First-principles data

Compound & Space group & Theory & CBM effective mass [m₀] \\
\hline
NaBiO$_3$ (sodium bismuth oxide) & R3c & DFT-PBEsol & 0.66 \\